Calculated properties

Nb2VIr5 (space group Amm2, No. 38)
functional: DFT (PBEsol)
energy of mixing ΔE_mix (reference states: V3Ir5 and Nb3Ir5, both in space group Amm2): -23.96 meV atom⁻¹
ν_VRH: 0.276
speed of sound (longitudinal, polycrystalline): 5.563 km s⁻¹
shear sound speed (polycrystalline): 3.095 km s⁻¹
Debye temperature (elastic): 419.9 K